Calculated properties

formula & space group & case & method & remark & result \\
\hline
CCF$_{2}$* dissociation to CCF* + F* at the (100) surface of iridium & - & - & RPBE//rev-vdW-DF2 & not checked against measurements & reaction energy (each species adsorbed separately) -0.15 eV \\
single Ni adatom on clean ZrN(100) & - & - & r2SCAN+rVV10 & this method missed its lab check on metal adatoms; the program warned about an electronic state & adsorption energy from the free atom (negative if bound) -3.320 eV \\
a 4-layer stack of GaS in AbbA BccB CaaC BccB stacking & - & sites lettered from the bottom, anions in capitals & optB86b-vdW & not checked against measurements & spacing between the facing atomic planes of layers 1 and 2 (from the bottom) 3.116 Å; spacing between the facing atomic planes of layers 2 and 3 (from the bottom) 3.113 Å; spacing between the facing atomic planes of layers 3 and 4 (from the bottom) 3.115 Å \\
adsorbate-free GaN(10$\bar{1}$0) & - & ordered monolayer of the phosphonic acid C11H26NO3P (R-PO(OH)2 → RPO3H* + H*, R = 11-aminoundecyl, H* on a surface anion), packing density 2.43 molecules/nm², 2 per supercell & rev-vdW-DF2 & protons moved, so the layer isn't quite the equation's product & number of gauche bonds in the tails 0 per cell; mean number of bonds to the surface 2 per molecule; mean bond length from the molecule's O to the surface's Ga 1.85 Å \\
cubic BAs & F$\bar{4}$3m & stretched equally in all directions within (100), thickness unconstrained & r²SCAN & - & strain energy (at 24% biaxial strain) 913.1 meV/atom; strain energy (at 26% biaxial strain) 1018.2 meV/atom; strain energy (at 28% biaxial strain) 1119.6 meV/atom \\
rutile SnO$_{2}$ & P4$_{2}$/mnm & Sc$_\text{Sn}$, charge +1, spin 1, about C2v symmetry, nucleus: Sn with 6 O at 2.06 to 2.08 Å, 3.61 Å from the atom with the most spin, mean of 4 alike & HSE & the isotropic part lacks core polarization & principal ¹¹⁹Sn hyperfine value (smallest in size) 10.7 MHz; principal ¹¹⁹Sn hyperfine value (middle in size) 12.4 MHz; principal ¹¹⁹Sn hyperfine value (largest in size) 12.7 MHz \\
monoclinic ZrO$_{2}$ & - & v$_\text{O}$–Sc$_\text{Zr}$ complex, charge +2, spin 1/2, on the O site with 3 Zr at a mean 2.09 Å, about C1 symmetry, nucleus: Zr with 6 O at 2.03 to 2.26 Å, 3.61 Å from the atom with the most spin & r2SCAN on HSE06 geometries & the sign means little, as η is near 1 & quadrupole coupling eQVzz/h of ⁹¹Zr 45.5 MHz \\
Ge3≡Ge• dangling bond near the GeO$_{2}$/Ge(001) interface & - & 1.5 Å into the Ge from interface 2, total charge 0, reaction: Ge• + H2 → Ge-H + H & RPBE & one path at one site in one model; not checked against measurements & reaction energy from separated reactants to separated products 2.12 eV \\